{"compound": "NaAg₃Br₄", "space_group": "Pm3̄m", "method": "r2SCAN+rVV10", "magnetization M [μB per atom]": 0.00}
{"compound": "dicesium molybdate", "space_group": "Fd3̄m", "method": "DFT-r2SCAN", "magnetization M [μB per atom]": 0.00}
{"compound": "CsCuMgTe2", "space_group": "P3m1", "method": "r2SCAN+rVV10", "magnetization M [μB per atom]": 0.00}
{"compound": "Li₃TlCl₆", "space_group": "P3̄1c", "method": "r2SCAN+rVV10", "magnetization M [μB per atom]": 0.00}
{"compound": "Ca₂InTe₂I₃", "space_group": "P3m1", "method": "r2SCAN+rVV10", "magnetization M [μB per atom]": 0.00}
{"compound": "lanthanum orthovanadate", "space_group": "P2₁/c", "method": "DFT-r2SCAN", "magnetization M [μB per atom]": 0.00}
{"compound": "Rb₃As₂Cl₉", "space_group": "P3̄m1", "method": "r2SCAN+rVV10", "magnetization M [μB per atom]": 0.00}
{"compound": "LiAlB2O5", "space_group": "C2/c", "method": "DFT-r2SCAN", "magnetization M [μB per atom]": 0.00}
{"compound": "Ti₂Ni₃Ge", "space_group": "P6₃/mmc", "method": "DFT-r2SCAN", "magnetization M [μB per atom]": 0.30}
{"compound": "BeTe", "space_group": "P63mc", "method": "DFT-r2SCAN", "magnetization M [μB per atom]": 0.00}
{"compound": "Y₂CoRhB₄", "space_group": "Pmn2₁", "method": "DFT-r2SCAN", "magnetization M [μB per atom]": 0.00}
{"compound": "NaZn₄N₃", "space_group": "R3̄m", "method": "DFT-r2SCAN", "magnetization M [μB per atom]": 0.00}
{"compound": "Cs₂Pb₂Si₄O₁₁", "space_group": "C2", "method": "DFT-r2SCAN", "magnetization M [μB per atom]": 0.00}
{"compound": "CsSb(OH)₄", "space_group": "C2", "method": "DFT-HSE06", "magnetization M [μB per atom]": 0.00}
{"compound": "HgZn₄Te₅", "space_group": "Imm2", "method": "r2SCAN+rVV10", "magnetization M [μB per atom]": 0.00}
{"compound": "KNaH2", "space_group": "R-3m", "method": "r2SCAN+rVV10", "magnetization M [μB per atom]": 0.00}